Simulation summary

formula; system; functional; remark; result
amorphous InGaZnO4 of low density (5.24 g/cm³); O atom (bonded to 2 In and 2 Zn at 1.90 to 2.34 Å), defect-free, quenched sample 8; HSE06 on r²SCAN geometries; "such values missed their lab check; a learned potential made the glass"; quadrupole coupling C_Q of ¹⁷O -3.32 MHz
amorphous Ga2O3; O atom (bonded to 3 Ga at 1.85 to 1.98 Å), defect-free, quenched sample 1; r²SCAN with semicore states; "such values missed their lab check; a learned potential made the glass"; quadrupole coupling C_Q of ¹⁷O -4.76 MHz
a-InGaZnO (In:Ga:Zn = 4:1:1); "O atom (bonded to 3 In; 3.29 Å from the defect) at an O vacancy (charge 0; the missing O was bonded to 1 In, 1 Ga and 2 Zn; nearest metals Ga at 1.6 Å, In at 1.7 Å, Zn at 2.4 Å, Zn at 2.5 Å and Zn at 3.5 Å)"; r²SCAN; "such values missed their lab check; a learned potential made the glass"; "quadrupole coupling C_Q of ¹⁷O 5.59 MHz; field-gradient asymmetry η 0.28"
amorphous In-Ga mixed oxide with a molar In-to-Ga ratio of 2:1; "O atom (bonded to 3 In and 1 Ga; 3.13 Å from the defect) at interstitial H (charge +1; as a hydroxyl; nearest metals In at 2.6 Å, In at 2.6 Å, In at 2.9 Å, In at 3.2 Å and Ga at 3.4 Å)"; LAK on r²SCAN geometries; "such values missed their lab check; a learned potential made the glass"; quadrupole coupling C_Q of ¹⁷O 2.28 MHz